DFT results

Task: estimate the RPBE on rescaled r²SCAN geometries result for a freestanding [0001]-oriented nanowire, 1.25 nm in diameter, of trigonal Pt2Al3 (P-3m1, no. 164) (40-atom Al24Pt16 repeat unit) (remark: not checked against measurements).
Answer: formation energy per atom relative to the parent bulk crystal at 0 K 0.444 eV/atom and (E − E_bulk)/A at 0 K (A the nominal surface area) 1.36 J m⁻²

Task: estimate the RPBE on rescaled r²SCAN geometries result for a freestanding [100]-oriented nanowire, 1.04 nm in diameter, of orthorhombic TiSi2 (Cmcm, no. 63) (21-atom Ti7Si14 repeat unit) (remark: not checked against measurements).
Answer: formation energy per atom relative to the parent bulk crystal at 0 K 0.558 eV/atom and (E − E_bulk)/A at 0 K (A the nominal surface area) 1.60 J m⁻²

Q: What does RPBE on rescaled r²SCAN geometries give for a freestanding [2-1-10]-oriented nanowire, 0.98 nm in diameter, of trigonal Pd2Al3 (P-3m1, no. 164) (20-atom Al12Pd8 repeat unit) (remark: not checked against measurements)?
A: The formation energy per atom relative to the parent bulk crystal at 0 K is 0.617 eV/atom and the (E − E_bulk)/A at 0 K (A the nominal surface area) is 1.48 J m⁻².